Simulation summary

formula & space group & case & theory & atomic volume [A^3/atom] \\
\hline
tetragonal Y$_{3}$Ru$_{2}$Au & P4/mmm & - & r2SCAN+SOC & 21 \\
Y2ScAlO6 & R-3 & - & PET-OMat-S (machine-learned potential) & 12 \\
rhombohedral SrCdSn$_{2}$O$_{6}$ & R3 & - & DFT (LDA) & 13 \\
Cs2K2Na3LiTe4 & Fmm2 & - & DFT-PBEsol & 36 \\
tetragonal BaLaAgO$_{4}$ & I4mm & - & WC & 15 \\
orthorhombic ordered Ba$_{0.5}$Sr$_{0.5}$Au$_{2}$ & Immm & - & DFT-PBEsol & 26 \\
TiPtSe3Te & P3m1 & - & DFT (LDA) & 21 \\
tetragonal ordered ZnS$_{0.8}$Te$_{0.2}$ & I$\bar{4}$ & - & DFT-PBEsol & 21 \\
hexagonal Ca$_{3}$BAsO$_{3}$ & P6$_{3}$/mmc & - & DFT-PBEsol & 17 \\
orthorhombic PtTiCuAl$_{3}$ & Pmm2 & - & r2SCAN+SOC & 17 \\
cubic Ca$_{3}$InO & Pm$\bar{3}$m & - & hybrid DFT (HSE06) & 23 \\
rhombohedral ordered Ba$_{0.5}$Sr$_{0.5}$SO$_{4}$ & R$\bar{3}$ & - & PBEsol0+SOC & 14 \\
rhombohedral Sc$_{3}$S$_{2}$ & R$\bar{3}$m & - & DFT (r2SCAN) & 20 \\
orthorhombic Ti$_{2}$W & Cmcm & - & hybrid DFT (HSE06) & 16 \\
tetragonal NbMo$_{4}$Pt$_{2}$Cu & P$\bar{4}$m2 & - & HISS & 15 \\
Na3Ag2AuF6 & C2/m & +0.8% biaxial strain in the (001) plane & MS-PBEl & 16 \\